Calculated properties

## orthorhombic KSrBrI2 (Cmcm), neutral I vacancy (V_I), 30-atom host supercell
DFT-PBEsol results
net μ_spin per cell: 1 μ_B
highest spin magnetic moment among all atomic sites: 0.060 μ_B

## monoclinic rhenium dioxytrifluoride (ReO2F3) (P21/c), O-site N (N_O) (site 2 of 2), 1/16 substitution
rVV10 results
remark: doubtful: the cell isn't fully relaxed
net μ_spin per cell: 1 μ_B
highest spin magnetic moment among all atomic sites: 0.454 μ_B

## paratellurite (tellurium(IV) oxide), Te-site vanadium, 1/8 substitution
Hartree-Fock results
net μ_spin per cell: 1 μ_B
highest spin magnetic moment among all atomic sites: 0.849 μ_B

## monoclinic SiWO5 (C2/c), Si-site Fe (Fe_Si), 1/4 substitution
DFT-PBEsol results
net μ_spin per cell: 4 μ_B
highest spin magnetic moment among all atomic sites: 2.708 μ_B

## monoclinic Fr4IrO4 (C2/m), neutral O vacancy (V_O), 36-atom host supercell
DFT-PBEsol results
remark: not the ground state
net μ_spin per cell: 10 μ_B
highest spin magnetic moment among all atomic sites: 1.206 μ_B

## tetragonal Zr2N2O (I4/mmm), neutral Zr self-interstitial (Zr_i), 25-atom host supercell
DFT-r2SCAN results
remark: doubtful: the moment doesn't fit the electron count, so bands are partly filled on this k-mesh
net μ_spin per cell: 1.397 μ_B
highest spin magnetic moment among all atomic sites: 0.414 μ_B

## SrPbCdO2Cl2 (Cm), neutral Cd vacancy, 28-atom cell
DFT-PBEsol results
net μ_spin per cell: 0.000 μ_B
highest spin magnetic moment among all atomic sites: 0.322 μ_B

## orthorhombic calcium silicon nitride (CaSiN2) (Pna21), N-site C (C_N) (site 1 of 2), 1/16 substitution
vdW-DF-cx results
net μ_spin per cell: 1 μ_B
highest spin magnetic moment among all atomic sites: 0.297 μ_B

## ZnO (F-43m), Ag substituting for Zn, 1 in 16
DFT-PBEsol results
remark: doubtful: the moment doesn't fit the electron count, so bands are partly filled on this k-mesh
net μ_spin per cell: 0.892 μ_B
highest spin magnetic moment among all atomic sites: 0.215 μ_B

## BeZn3Se4 (P-43m), Sb substituting for Zn, 1 in 12
DFT-r2SCAN results
net μ_spin per cell: 1 μ_B
highest spin magnetic moment among all atomic sites: 0.335 μ_B

## orthorhombic ordered Cd0.25Hg0.75S (Pmn21), Cd-site Au (Au_Cd), 1/4 substitution
DFT-HSE06 results
remark: doubtful
net μ_spin per cell: 0.256 μ_B
highest spin magnetic moment among all atomic sites: 0.062 μ_B

## orthorhombic zirconium oxide (ZrO2) (Pca21), Zr-site Fe (Fe_Zr), 1/8 substitution
DFT-r2SCAN results
net μ_spin per cell: 4 μ_B
highest spin magnetic moment among all atomic sites: 3.204 μ_B

## tetragonal strontium aluminum niobate (Sr2AlNbO6) (I4/m), neutral Al vacancy (V_Al), 40-atom host supercell
DD-r2SCANH results
remark: doubtful
net μ_spin per cell: 1 μ_B

## 1T-SnSe2 (P-3m1), Co substituting for Sn, 1 in 9
r2SCAN+rVV10 results
remark: doubtful: the moment doesn't fit the electron count, so bands are partly filled on this k-mesh
net μ_spin per cell: 0.750 μ_B
highest spin magnetic moment among all atomic sites: 0.097 μ_B

## rhombohedral MgSc2SnO6 (R3), Mg-site Ag (Ag_Mg), 1/4 substitution
r2SCAN+D3(BJ) results
net μ_spin per cell: 1 μ_B
highest spin magnetic moment among all atomic sites: 0.445 μ_B

## tetragonal YbMnSb2 (P4/nmm), Mn-site Mo (Mo_Mn), 1/8 substitution
DFT-HSE06 results
remark: doubtful: the pseudopotential, basis or grid may have caused an error; 4f moments left out
net μ_spin per cell: 4.75 μ_B
highest spin magnetic moment among all atomic sites: 4.251 μ_B

## 3R beta-CuCNS (R3m), Cu-site Fe (Fe_Cu), 1/8 substitution
r2SCAN+rVV10 results
net μ_spin per cell: 3 μ_B
highest spin magnetic moment among all atomic sites: 2.451 μ_B

## triclinic Na2HSI (P-1), S-site Bi (Bi_S), 1/6 substitution
DFT-r2SCAN results
net μ_spin per cell: 1 μ_B

## BaCu3O4 (Cmmm), Li substituting for Cu (site 2 of 2), 1 in 12
r2SCAN+D4 results
remark: doubtful: the moment doesn't fit the electron count, so bands are partly filled on this k-mesh
net μ_spin per cell: 2.735 μ_B
highest spin magnetic moment among all atomic sites: 0.556 μ_B

## AgGa2AsSe2 (I-4m2), Sn substituting for Ga, 1 in 10
DFT-PBEsol results
remark: doubtful: the moment doesn't fit the electron count, so bands are partly filled on this k-mesh
net μ_spin per cell: 0.752 μ_B
highest spin magnetic moment among all atomic sites: 0.108 μ_B

## α-PbO2-type SnO2 (Pbcn), Mo substituting for Sn, 1 in 8
BEEF-vdW results
net μ_spin per cell: 1.926 μ_B
highest spin magnetic moment among all atomic sites: 1.529 μ_B

## monoclinic magnesium chromate(VI) (MgCrO4) (C2/m), neutral O vacancy (V_O) (site 2 of 5), 24-atom host supercell
TM results
net μ_spin per cell: 1.996 μ_B
highest spin magnetic moment among all atomic sites: 1.820 μ_B

## hexagonal NaBeP (P63/mmc), neutral Na-on-Be antisite defect (Na_Be), 54-atom host supercell
AK13 results
net μ_spin per cell: 1 μ_B
highest spin magnetic moment among all atomic sites: 0.131 μ_B

## cubic Ba3GeO5 (P-43m), Ge-site Al (Al_Ge), 1/4 substitution
DFT-r2SCAN results
net μ_spin per cell: 1 μ_B
highest spin magnetic moment among all atomic sites: 0.244 μ_B

## Ga3Al2B3P8 (P222), neutral P vacancy (next to 1 B), 32-atom cell
r2SCAN+D3(BJ) results
net μ_spin per cell: 0.965 μ_B
highest spin magnetic moment among all atomic sites: 0.152 μ_B

## Cd7Se5Te2 (R3m), In substituting for Cd (site 7 of 7), 1 in 21
DFT-HSE06 results
remark: doubtful
net μ_spin per cell: 0.000 μ_B
highest spin magnetic moment among all atomic sites: 0.000 μ_B

## tetragonal Fr2PoCl4Br2 (I4/mmm), neutral Po vacancy (V_Po), 36-atom host supercell
DFT-PBEsol results
remark: doubtful: the cell isn't fully relaxed
net μ_spin per cell: 1.999 μ_B
highest spin magnetic moment among all atomic sites: 0.260 μ_B

## Mg3ZnO4 (P-43m), P substituting for O, 1 in 16
DFT-r2SCAN results
net μ_spin per cell: 0.999 μ_B
highest spin magnetic moment among all atomic sites: 0.333 μ_B

## tetragonal NiTaO4 (I41md), neutral interstitial H (H_i), 36-atom host supercell
mBEEF results
net μ_spin per cell: 7 μ_B
highest spin magnetic moment among all atomic sites: 1.369 μ_B

## monoclinic HCrO2 (Pc), Cr-site Ni (Ni_Cr), 1/12 substitution
DFT-PBEsol results
remark: doubtful: the moment doesn't fit the electron count, so bands are partly filled on this k-mesh
net μ_spin per cell: 1.181 μ_B
highest spin magnetic moment among all atomic sites: 2.416 μ_B

## tetragonal trigermanium tetranitride (Ge3N4) (I41/amd), Ge-site Co (Co_Ge) (4-fold site), 1/12 substitution
vdW-DF2 results
remark: doubtful: the moment doesn't fit the electron count, so bands are partly filled on this k-mesh
net μ_spin per cell: 1.157 μ_B
highest spin magnetic moment among all atomic sites: 1.164 μ_B

## monoclinic ordered RuAs1.5P0.5 (Pm), Ru-site Co (Co_Ru) (next to 5 As and 1 P), 1/8 substitution
DFT-PBEsol results
remark: doubtful: the moment doesn't fit the electron count, so bands are partly filled on this k-mesh
net μ_spin per cell: 0.851 μ_B
highest spin magnetic moment among all atomic sites: 0.551 μ_B